[PBEsol] Ga2Ge3InLa3Y3 [C2, monoclinic], -1.5% (001) biaxial strain (remark: without LO-TO splitting): highest zone-center phonon frequency = 203 cm⁻¹
[HSE06] In2RhSc3 [P4/mmm, tetragonal]: bulk modulus = 86 GPa
[HSE06] La2NNi2O3 [Fmmm, orthorhombic]: density of states within about 0.2 eV of the Fermi level = 0.082 states/eV per atom, spin polarisation near the Fermi level = 77.75 %, largest spin moment on one atom = 0.648 μB
[LDA] Ga2PtRhTi2 [P-6m2, hexagonal]: density of states within about 0.2 eV of the Fermi level = 0.521 states/eV per atom
[r2SCAN+D3(BJ)-ATM] CsGaTe2 [C2]: theoretical smallest direct gap = 2.018 eV
[r2SCAN+SOC] KTlI2 [R3m]: formation energy = -1.27 eV per atom
[r2SCAN] AgSSeY [Cmm2, orthorhombic], +2.25% uniaxial strain parallel to [010] (remark: doubtful): static dielectric constant = 18.3
[HSE06] Ag2AsO6Ta [P-1, triclinic], keeping the Ag2VAsO6 lattice: theoretical smallest direct gap = 3.303 eV
[PBEsol] Cd4Zn3S7 [R3m]: elastic constant C13 = 46.43 GPa, elastic constant C33 = 120.8 GPa, elastic constant C44 = 18.83 GPa, Poisson's ratio (Hill average) = 0.349, longitudinal speed of sound in a polycrystal = 4.555 km/s, transverse speed of sound in a polycrystal = 2.191 km/s
[r2SCAN] Ge4MnS2Se3 [R3m, rhombohedral] (remark: not the ground state): volume = 21.7 Å³ per atom
[optB86b-vdW] GeRb2Te4Zn [I-42m, tetragonal]: mean electron effective mass = 0.31 electron masses
[RPA@r2SCAN] Br2Ca2O2Zn [C2/m, monoclinic]: formation energy = -2.43 eV per atom